First-principles data

We ran HSE06 hybrid DFT on CdMg2SSe5Zn3 in No. 156 (remark: doubtful: it includes the strain energy of another functional's geometry) and found that its Mg2Zn4SSe5–Mg2Cd4SSe5 mixing energy (P3m1 endmembers as reference) is 13.32 meV atom⁻¹.